Calculated properties

At the DFT (LDA) level, tin incorporated on the titanium sublattice (Sn(Ti)) (site 3 of 4) in Ti4Hf3CN6 in R3m, No. 160 (dopant: Sn, 8.33%) shows an electronic density of states near the Fermi level (within about 0.4 eV) of 0.354 states/eV per atom. According to BEEF-vdW, Ca2MgCu4Ga3 in C222 has an electronic density of states near the Fermi level (within about 0.4 eV) of 0.483 states/eV per atom.